Computed values

compound	symmetry	system	functional	remark	surface energy per unit area [J/m2]
(100)-oriented tetragonal Ru₃RhAl₄ surface	I4/mmm, #139	thickness t = 8.4 Å	r2SCAN	-	2.4
(101)-oriented tetragonal ZrPd₂Zn₂ surface	P4/mbm, #127	thickness t = 10.6 Å	r²SCAN+SOC	doubtful: it includes the strain energy of another functional's geometry	1.6
(010)-oriented monoclinic Mo₂AsS₂ surface	P2₁/m, #11	thickness t = 7.9 Å	r²SCAN+rVV10	-	1.5
(10-10)-oriented trigonal NbTi₂C₃ surface	P-3m1, #164	thickness t = 5.3 Å	rev-vdW-DF2	doubtful: it includes the strain energy of another functional's geometry	4.0
(111)-oriented cubic Ni₆In₂C surface	Fm-3m, #225	thickness t = 13.0 Å	r²SCAN+rVV10	-	1.7
Zr2Pd2Au	Cmcm	(001) surface, 7.3 Å film	r2SCAN	-	1.5
(110)-oriented laurionite-type SrHOI surface	-	thickness t = 9.2 Å	HISS	doubtful: it includes the strain energy of another functional's geometry	0.3
(11-20)-oriented hexagonal RuPt surface	P-6m2, #187	thickness t = 4.1 Å	LDA	doubtful: it includes the strain energy of another functional's geometry	2.9
(001)-oriented cubic Ta₃Al₂C surface	P4₁32, #213	thickness t = 7.0 Å	WC	doubtful: it includes the strain energy of another functional's geometry	3.0
(010)-oriented orthorhombic RbAu₂PSe₄ surface	I222, #23	thickness t = 8.0 Å	HISS	doubtful: it includes the strain energy of another functional's geometry	0.1
MgCoO3	R-3	(0001) surface, 9.0 Å film	r²SCAN+rVV10	doubtful: it includes the strain energy of another functional's geometry	1.1
(10-10)-oriented rhombohedral Sc₂SbSe surface	R-3m, #166	thickness t = 10.2 Å	r2SCAN	doubtful: it includes the strain energy of another functional's geometry	1.1
(100)-oriented orthorhombic AuCu₅ surface	Cmmm, #65	thickness t = 3.7 Å	HSE06	doubtful: it includes the strain energy of another functional's geometry	1.3
(100)-oriented orthorhombic CrRu₂ surface	Pnma, #62	thickness t = 10.3 Å	r²SCAN+rVV10	doubtful: it includes the strain energy of another functional's geometry	3.5
HfGeO4	P21212	(001) surface, 11.0 Å film	PBEsol	doubtful: the cell's symmetry or starting geometry may have kept it from a lower structure	2.9
ScPdSi	P-6m2	(11-20) surface, 10.6 Å film	r²SCAN+SOC	doubtful: the cells may differ in a second way, such as a distortion that only some of them made, so their differences needn't come from the stated change	1.7
(10-10)-oriented trigonal WTi₂O₆ surface	P-31m, #162	thickness t = 4.3 Å	PET-OMat-S (machine-learned potential)	-	1.5
(101)-oriented tetragonal La₄RhPd surface	P4/mcc, #124	thickness t = 9.5 Å	PBEsol	-	0.8
BaPdO3	C2/m	(010) surface, 8.4 Å film	r²SCAN+D3(BJ)	-	1.0
CoRhAs2	P21/m	(010) surface, 7.0 Å film	PBEsol	-	1.4
TaPd2	I4/mmm	(001) surface, 12.5 Å film	optPBE-vdW	-	2.0
Cd3SnSe4	I-42m	(100) surface, 6.2 Å film	PBEsol	-	0.5
HfZr4C4	I4/m	(100) surface, 11.1 Å film	r2SCAN	-	2.3
(110)-oriented tetragonal Hf₅Mn₄Ga surface	P4/mmm, #123	thickness t = 6.7 Å	MACE-MPA-0 (machine-learned potential)	-	1.9